First-principles data

hydroxylated m-HfO2(-111) with terminal and bridging OH coverages of 2.3 and 2.3 nm⁻², surface Hf atom (bonded to 6 O, and to O of the adsorbate; 1.6 Å below the adsorbate-free surface's top heavy atom; one of 2 alike) beside intact adsorbed RuO4, adsorbate coverage of 0.76 per nm² by r2SCAN ΔSCF on r2SCAN+rVV10 geometries (remark: its lab check passed, but had no case like this; its calibration, in a metal, may not carry over; less sure for a transition metal in a compound) → Hf 4f7/2 core-electron binding energy (CEBE) from the adsorbate-free substrate's vacuum level on a scale anchored to one measured line 21.30 eV